First-principles data

Q: What does HSE06 give for oxygen-vacancy–nitrogen complex near the interface of an amorphous Al2O3 film on amorphous InGaZnO4 (2.0 Å into the a-Al2O3 from interface 1) (remark: one site in one model; a lower state of another sort isn't counted; a lower structure may be missing; the defect moves or rebonds away from this site; includes a wider rearrangement of the stack; an unsure charge correction; not checked against measurements)?
A: The dissociation energy for release of a free N atom, E_F = E_VBM of a-InGaZnO4 is 8.58 eV and the E_b(N) at E_F = midgap of a-InGaZnO4 (vs. free N atom, E_b > 0 means bound) is 4.65 eV.

Task: estimate the HSE06 result for the oxygen-vacancy–nitrogen complex near the interface of a-Al2O3-capped β-Ga2O3(-201) (1.1 Å into the a-Al2O3 from interface 1) (remark: one site in one model; not checked against measurements).
Answer: energy required to remove the N atom to a free neutral atom at fixed defect charge +1 5.02 eV, energy required to remove the N atom to a free neutral atom at fixed defect charge 0 6.53 eV and binding energy (positive if bound) relative to a free N atom (Fermi level at the CBM of β-Ga2O3) 7.66 eV

Q: What does HSE06 give for an O vacancy with added N near the interface of amorphous HfO2 on amorphous SiO2 (1.2 Å into the amorphous HfO2 from interface 1) (remark: one site in one model; a nearby site is lower; a lower state of another sort isn't counted; a lower structure may be missing; the passivant doesn't stay bonded at the defect; includes a wider rearrangement of the stack; an unsure charge correction; not checked against measurements)?
A: The dissociation energy for release of a free N atom, E_F = E_VBM of a-HfO2 is 7.73 eV.

Q: What does HISS give for oxygen-vacancy–nitrogen complex near the interface of an amorphous HfO2 film on amorphous InGaZn4O7 (0.9 Å into the a-InGaZn4O7 from interface 2) (remark: one site in one model; a nearby site is lower; a lower state of another sort isn't counted; a lower structure may be missing; the defect moves or rebonds away from this site; includes a wider rearrangement of the stack; not checked against measurements)?
A: The E_b(N) at E_F = midgap of a-InGaZn4O7 (vs. free N atom, E_b > 0 means bound) is 7.25 eV.

Q: What does r2SCAN give for an As vacancy with added N near the interface of Al2O3 on Ga-terminated GaAs(001) (1.7 Å into the GaAs from interface 1, the upper cation-terminated (001) face of GaAs against Al2O3) (remark: one site in one model; includes a wider rearrangement of the stack; not checked against measurements)?
A: The energy required to remove the N atom to a free neutral atom at fixed defect charge -1 is 5.55 eV.